optB86b-vdW gives tetragonal GeO4Ti (space group I-4) a computed direct gap Eg,dir of 4.150 eV.

PBEsol predicts that rhombohedral Al2BCCo6 (space group R-3m) has a magnetic moment per atom of 0.1 Bohr magnetons per atom.

PBEsol predicts that MnAu5Sb (space group P4/mmm) (remark: without LO-TO splitting) has an ω_max(Γ) of 167 1/cm.

MACE-MPA-0 (machine-learned potential) gives tetragonal BCFeSc (space group P4/nmm) a volume per atom of 11 Å³/atom.

HSE12 gives Pd6CuAl2 (space group Fmmm) a volume per atom of 14 Å³/atom.

r²SCAN gives tetragonal CCu3S4 (space group I-42m) (-1% [001] uniaxial strain) a volume per atom of 15 Å³/atom.

LDA gives hexagonal AsBa2Cu2P (space group P-6m2) a volume per atom of 23 Å³/atom.

PBEsol+SOC predicts that tetragonal GeNi2V (space group I4/mmm) has a magnetic moment per atom of 0.2 Bohr magnetons per atom.

PBEsol gives CoPtNiSi3 (space group Pmm2) (+1% biaxial strain in the (100) plane, other dimensions held) a density of states within about 0.2 eV of the Fermi energy of 0.558 states/eV per atom, a ΔE vs. the undeformed cell of 3.098 meV atom⁻¹ and an average in-plane normal stress (+ tensile, − compressive) of 3.710 GPa.

PBEsol predicts that PtSeO4 (space group Cmcm) (at 5 GPa) has an average electron effective mass of 0.52 m0.

PBEsol predicts that monoclinic Bi3O16SbV4 (space group P2) (+1.6% biaxial (100) strain at constant perpendicular cell length) has a ΔE vs. the undeformed cell of 2.881 meV atom⁻¹ and an average in-plane normal stress (+ tensile, − compressive) of 2.559 GPa.

HISS gives orthorhombic Ag5Co6Nb (space group Cmmm) a density of states within about 0.4 eV of the Fermi energy of 0.294 states/eV per atom, a spin polarization near the Fermi level of 1.93 % and a highest spin magnetic moment among all atomic sites of 1.994 μ_B.